DFT results

At the r2SCAN level, an O atom (bonded to 1 Ga and 3 Zn; 3.78 Å from the defect) at an O vacancy holding two H (charge +2; as one H on metal and a hydroxyl; the missing O was bonded to 1 In and 2 Ga; nearest metals Ga at 1.7 Å, In at 2.2 Å, Ga at 2.5 Å, Zn at 3.0 Å and Ga at 3.5 Å) in InGaZnO₄ (amorphous, low density, 5.53 g/cm³) (remark: not checked against measurements; a learned potential made the glass; without the cell's charged background, about 0.2 eV higher per unit of positive charge; with the core hole its sign may differ) shows an initial-state O 1s binding-energy shift (relative to its element's mean in the defect-free film) of 0.57 eV and an initial-state O 1s binding-energy shift (relative to the same atom without the defect) of 0.42 eV.